{"compound": "a-InGaZnO4 at a low density of 4.75 g/cm³", "system": "O atom (bonded to 1 In and 3 Zn; 3.35 Å from the defect) at interstitial H (charge +1; as a hydroxyl; nearest metals Zn at 2.5 Å, In at 2.6 Å, Zn at 2.6 Å, In at 2.8 Å and In at 3.0 Å)", "method": "DFT (r2SCAN)", "remark": "such values missed their lab check; a learned potential made the glass", "¹⁷O quadrupole coupling constant (C_Q) [MHz]": -3.00, "asymmetry parameter η of the electric field gradient tensor": 0.81}